DFT results

compound	symmetry	system	theory	remark	result
monoclinic RbO8	No. 12	(100) surface, 10.5 Å film	PBEsol	-	density of states within about 0.2 eV of the Fermi energy 0.411 states/eV per atom
tetragonal Pb3SnSe4	No. 139	-	HSE06	doubtful: it includes the strain energy of another functional's geometry	ΔE_f -0.55 eV per atom